DFT results

GaAlAsSb in P3m1 by PET-MAD-S 1.6 (machine-learned potential) -> formation enthalpy -0.4 eV per atom
intermetallic AgMo3 in No. 166 by PET-OMat-S (machine-learned potential) -> formation enthalpy 0.6 eV per atom
AgP2SbSe6 in No. 5 by LDA (remark: doubtful: it includes the strain energy of another functional's geometry) -> formation enthalpy -0.1 eV per atom
PbSi5C3Ge3 in No. 156 by MACE-MPA-0 (machine-learned potential) (remark: doubtful: it includes the strain energy of another functional's geometry) -> formation enthalpy 0.2 eV per atom
SnPb4Se4Te in No. 160 by MACE-MPA-0 (machine-learned potential) (remark: doubtful: it includes the strain energy of another functional's geometry) -> formation enthalpy -0.5 eV per atom
tantalum titanium carbide (Ta5TiC6) in No. 65 by MACE-MPA-0 (machine-learned potential) -> formation enthalpy -0.7 eV per atom
w-indium nitride by GGA-PBE -> formation enthalpy 0.1 eV per atom [experiment: formation enthalpy = -4.8 kcal/mol (298 K)]
ordered TaTe0.25Se1.75 in No. 156 by LDA -> formation enthalpy -0.8 eV per atom
Mg2PCl in No. 187 by LDA -> formation enthalpy -1.0 eV per atom
gamma-sodium ferrite, initial structure: P41212 by GGA-PBEsol (remark: not the ground state) -> formation enthalpy -1.4 eV per atom [experiment: Na2Fe2O4 (phase not stated): formation enthalpy = -1330.5 kJ/mol (298 K)]
ordered HfW0.5Mo0.5O4 in No. 65 by LDA -> formation enthalpy -3.0 eV per atom
ordered In0.5Al0.5Bi in No. 156 by SevenNet-l3i5 (machine-learned potential) -> formation enthalpy 0.1 eV per atom
ordered HfSe1.2Te0.8 in No. 156 by rev-vdW-DF2 -> formation enthalpy -1.1 eV per atom
tantalum tungsten nitride (Ta2WN3) in No. 189 by LDA (remark: doubtful: it includes the strain energy of another functional's geometry) -> formation enthalpy -1.3 eV per atom
ordered Sc0.5In0.5N in No. 166 by r²SCAN (remark: doubtful: it includes the strain energy of another functional's geometry) -> formation enthalpy -1.1 eV per atom
zirconium titanium molybdenum telluride (Zr2TiMoTe8) in No. 10 by r²SCAN+rVV10 (remark: doubtful: it includes the strain energy of another functional's geometry) -> formation enthalpy -0.7 eV per atom
ordered Mg0.5Cd0.25Zn0.25S in No. 6 by r²SCAN -> formation enthalpy -1.3 eV per atom
ordered Hf0.25Zr0.5Ti0.25Se2 in No. 160 by LDA (remark: doubtful: it includes the strain energy of another functional's geometry) -> formation enthalpy -1.0 eV per atom
TiIrAl in P3m1 by PET-OMat-S (machine-learned potential) -> formation enthalpy -0.4 eV per atom
iron cobalt platinum boride (FeCo2PtB4) in No. 6 by PET-OMat-S (machine-learned potential) -> formation enthalpy -0.2 eV per atom
ordered Zr0.5Ti0.5O2 in No. 4 by TPSS (remark: doubtful: it includes the strain energy of another functional's geometry) -> formation enthalpy -3.3 eV per atom [experiment: ZrTiO4 (Pbcn): formation enthalpy = -2024.1 kJ/mol (298 K)]
CsCl-type RbBr in Pm-3m by GGA-PBEsol -> formation enthalpy -1.8 eV per atom [experiment: RbBr (Fm-3m): formation enthalpy = -93.5 kcal/mol, or -2.03 eV/atom (298 K)]
WTeMo2O12 in I4mm by GGA-PBEsol (remark: doubtful: it includes the strain energy of another functional's geometry) -> formation enthalpy -1.6 eV per atom
strontium tin titanium oxide (Sr2SnTiO6) in No. 25 by GGA-PBEsol -> formation enthalpy -2.8 eV per atom
InSb3S6, sheet by GGA-PBEsol -> formation enthalpy -0.3 eV per atom
magnesium copper selenide (MgCu2Se2) in No. 115 by r²SCAN -> formation enthalpy -0.6 eV per atom
vanadium tin telluride (VSnTe4) in No. 164 by WC (remark: doubtful: it includes the strain energy of another functional's geometry) -> formation enthalpy -0.2 eV per atom
gadolinium cobalt nickel arsenide (GdCo6Ni3As5) in No. 194 by PBE+U -> formation enthalpy -0.3 eV per atom
hafnium titanium nitride (HfTi6N7) in No. 139 by PET-OMat-S (machine-learned potential) -> formation enthalpy -1.8 eV per atom
ordered SrHf0.5Ti0.5O3 in No. 38 by GGA-PBEsol -> formation enthalpy -3.4 eV per atom
Sc2Al3BN6 in P3m1 by GGA-PBE -> formation enthalpy -1.1 eV per atom
Cd6SeTe5 in No. 156 by GGA-PBEsol -> formation enthalpy -0.4 eV per atom